First-principles data

| formula | system | theory | remark | forward barrier E_a,fwd, referenced to the adsorbed reactant [eV] |
|---|---|---|---|---|
| the reaction RhCl(PF3)2* → Rh(PF3)2* + Cl* on Rh(111) precovered with 11.4 Al per nm² | 1.57 nm² cell | optB88-vdW//rev-vdW-DF2 | the same calculation in rev-vdW-DF2 missed its lab check on clean surfaces' barriers; the surface itself rearranges; the layer rearranges into a lower form than its reference; an adsorbed state may be short-lived; it may split as it lands; counts from the reactant's rearranged layer; the top may be too high, as its layer is in a higher form than the reactant's; the search may have missed a lower arrangement of the layer | 0.09 |